Q: What does r²SCAN give for TiPd3Zn2 (P4/mmm)?
A: The d ln μ/d ln V of the magnetic moment μ is 0.69 and the K is 163 GPa.